Computed values

| crystal | system | theory | remark | result |
|---|---|---|---|---|
| a-GaZnO (Ga:Zn = 1:2) | Zn atom (bonded to 4 O at 1.96 to 2.07 Å), defect-free, quenched sample 7 | r2SCAN with semicore states | such values missed their lab check; a learned potential made the glass | ⁶⁷Zn C_Q 21.7 MHz |
| a-InZnO (In:Zn = 1:3) | Zn atom (bonded to 4 O at 1.93 to 2.03 Å), defect-free, quenched sample 6 | r2SCAN with semicore states | such values missed their lab check; a learned potential made the glass | ⁶⁷Zn C_Q 26.4 MHz |
| a-InZnO (In:Zn = 1:5) | Zn atom (bonded to 4 O; 3.60 Å from the defect) at an O vacancy holding one H (charge -1; as H on metal; the missing O was bonded to 2 In and 1 Zn; nearest metals In at 1.7 Å, Zn at 1.8 Å, In at 2.6 Å, Zn at 2.8 Å and In at 3.0 Å) | LAK on r2SCAN geometries | such values missed their lab check; a learned potential made the glass; it may ionize in a larger cell; metals trap two of the electrons, and in HSE06 such forms are almost never as stable as charge +1 | ⁶⁷Zn C_Q 17.3 MHz |
| a-GaZnO (Ga:Zn = 1:1) | Zn atom (bonded to 4 O; 3.12 Å from the defect) at an O vacancy holding one H (charge -1; as H on metal; the missing O was bonded to 2 Ga and 2 Zn; nearest metals Ga at 1.1 Å, Ga at 1.7 Å, Zn at 2.3 Å, Zn at 2.4 Å and Zn at 3.5 Å) | HSE06 on r2SCAN geometries | such values missed their lab check; a learned potential made the glass; metals trap two of the electrons | ⁶⁷Zn C_Q 13.6 MHz |
| amorphous In-Ga-Zn oxide (In:Ga:Zn = 2:1:3) | Zn atom (bonded to 4 O; 3.68 Å from the defect) at an O vacancy (charge +2; the missing O was bonded to 2 Ga and 2 Zn; nearest metals Ga at 2.1 Å, Zn at 2.2 Å, Zn at 2.4 Å, Ga at 2.4 Å and Zn at 3.2 Å) | LAK on r2SCAN geometries | such values missed their lab check; a learned potential made the glass | ⁶⁷Zn C_Q 16.5 MHz |
| a-InZnO (In:Zn = 1:2) | Zn atom (bonded to 5 O; 3.02 Å from the defect) at interstitial H (charge -1; as a hydroxyl; nearest metals Zn at 2.5 Å, Zn at 2.6 Å, Zn at 2.6 Å, In at 2.7 Å and In at 2.7 Å) | HSE06 on r2SCAN geometries | such values missed their lab check; a learned potential made the glass; it may ionize in a larger cell; metals trap two of the electrons, and in HSE06 such forms are almost never as stable as charge +1; includes a lasting rearrangement of the glass | ⁶⁷Zn C_Q 12.1 MHz |
| a-GaZnO (Ga:Zn = 1:5) | Zn atom (neighbours O at 1.96, 1.98 and 1.99 Å; H at 1.67 Å; nearest metal Zn at 2.96 Å; 1.67 Å from the defect) at interstitial H (charge -1; as H on metal; nearest metals Zn at 1.7 Å, Zn at 1.8 Å, Zn at 2.9 Å, Zn at 3.0 Å and Ga at 3.1 Å) | LAK on r2SCAN geometries | such values missed their lab check; a learned potential made the glass; usually not the lowest form at this charge | ⁶⁷Zn C_Q 14.9 MHz; electric field gradient asymmetry parameter 0.15 |
| a-GaZnO (Ga:Zn = 2:1) | Zn atom (bonded to 4 O; 3.56 Å from the defect) at an O vacancy holding two H (charge 0; as two H on metals; the missing O was bonded to 2 Ga and 1 Zn; nearest metals Ga at 1.7 Å, Ga at 1.9 Å, Zn at 2.0 Å, Zn at 3.0 Å and Ga at 3.1 Å) | r2SCAN | such values missed their lab check; a learned potential made the glass | ⁶⁷Zn C_Q -22.9 MHz; electric field gradient asymmetry parameter 0.46 |